DFT results

Formula & System & Method & Remark & Wavenumber ν̃ of the lowest of three localised silicon vibrations in a static lattice [1/cm] & Si vibrational frequency (second highest of three modes, frozen lattice) [1/cm] & ν$_{max}$(Si) (highest of 3 modes, fixed host) [1/cm] \\
\hline
Si_i beneath the ferromagnetic Ni(100) surface & 1.8 Si atoms/nm², most stable site 2.15 to 4.3 Å deep & rev-vdW-DF2 & metastable, as a structure with a displaced host atom lies over 1 eV lower & 401 & 406 & 464 \\